Within r2SCAN, WTa4Se10 (#160) is found to have an electronic density of states near the Fermi level (within about 0.4 eV) of 0.516 states/eV per atom.
HfZr3P4 (P-6m2) was studied in vdW-DF-C09, where its electronic density of states near the Fermi level (within about 0.4 eV) equals 0.305 states/eV per atom.
Within LAK, Ti2NbCo4Ge4 (Immm) (+1.5% biaxial strain in the (010) plane) is found to have an electronic density of states near the Fermi level (within about 0.4 eV) of 0.661 states/eV per atom.
trisilver arsenate (Ag3AsO4) (#218) was studied in PBEsol, where its electronic density of states near the Fermi level (within about 0.4 eV) equals 0.313 states/eV per atom.
Within PBEsol, NiGe4 (P3121) (+1% biaxial strain in the (0001) plane) is found to have an electronic density of states near the Fermi level (within about 0.4 eV) of 0.377 states/eV per atom, a strain-induced change in total energy of 1.579 meV atom⁻¹ and an average of the two in-plane principal stresses (tension taken as positive) of 1.763 GPa.
Sn3TaSe8 (#164) (on the lattice of TaSn3S8) was studied in rev-vdW-DF2, where its electronic density of states near the Fermi level (within about 0.4 eV) equals 0.240 states/eV per atom.
Nb3WSi2C6 (P3m1) was studied in HSE06, where its electronic density of states near the Fermi level (within about 0.4 eV) equals 0.302 states/eV per atom.
Within MN15-L, Si9C7 (#156) (at 4 GPa) is found to have an electronic density of states near the Fermi level (within about 0.4 eV) of 0.166 states/eV per atom.
CoNi (#51) (at 9 GPa) was studied in PBEsol+SOC, where its electronic density of states near the Fermi level (within about 0.4 eV) equals 1.073 states/eV per atom, its maximum local spin moment equals 1.657 μ_B and its largest absolute orbital contribution to an atom's magnetic moment equals 0.068 μ_B. Experimentally, CoNi (Fm-3m) at ambient pressure has an ordered moment of 1.8 μB (for Co, neutron diffraction).
Within BEEF-vdW, AgZnTe2 (Cm) is found to have an electronic density of states near the Fermi level (within about 0.4 eV) of 0.499 states/eV per atom.
Ti2Pt3S3Se7 (P3m1) (at 3 GPa) was studied in r2SCAN+D3(BJ), where its electronic density of states near the Fermi level (within about 0.4 eV) equals 0.257 states/eV per atom.
Within r2SCAN, Co4NbTa (#186) is found to have an electronic density of states near the Fermi level (within about 0.4 eV) of 1.177 states/eV per atom, a spin polarization P close to the Fermi level of -16.95 % and a maximum local spin moment of 1.741 μ_B.